Computed values

(10-11)-oriented diindium selenide surface (P-3m1), 8.9 Å thick
functional: HSE06 hybrid DFT
theoretical electronic band gap: 0.00 eV

(1 0 1)-oriented TaW4Mo5 surface (P4/mmm), 6.2 Å thick
functional: HSE06 hybrid DFT
theoretical electronic band gap: 0.00 eV